DFT results

1. RuRh4 (space group I4/m): r²SCAN net spin moment 0.0 μ_B/atom